Compound; Space group; Case; Functional; E_surf [J/m^2]
Cs4PbO4; P21/c; (100) surface, ending in Cs over Cs and O; r2SCAN+rVV10; 0.3
B20 FeGe; No. 198; (110) facet, Ge-terminated, with Ge and Fe beneath; DFT-r2SCAN; 1.1
Bi2O2S; No. 58; (010) facet, terminated by half a plane of S, with Bi beneath; DFT-r2SCAN; 0.5
Rb2AgVS4; Fddd; (001) surface, ending in Rb over 2 S; r2SCAN+rVV10; 0.2
C9H9ClCuN5; No. 2; (111) facet, H-terminated, with CHCl beneath; r2SCAN+rVV10; 0.1
α-Sr2GeN2; -; (110) facet, Ge-terminated, with Sr beneath; DFT-r2SCAN; 0.7
Ca4YS5; No. 139; (001) facet, CaS-terminated, with CaS and YS beneath; DFT-r2SCAN; 0.5
Ce3CuGeS7; No. 173; (10-10) facet, S-terminated, with S and Ce beneath; DFT-r2SCAN; 0.6
MgGeSb2; No. 122; (110) facet, Sb-terminated, with MgGe beneath; r2SCAN+rVV10; 0.6
CrB; No. 63; (111) facet, B-terminated, with Cr beneath; DFT-r2SCAN; 2.8
tetragonal YNbO4; -; (101) facet, YO-terminated, with O, O, Nb, O, O, Nb, O, O, YO and O beneath; DFT-r2SCAN; 1.2
Tm6Ni2Ga; No. 71; (100) facet, Tm-terminated, with Tm and Tm2Ni2Ga beneath; DFT-r2SCAN; 1.3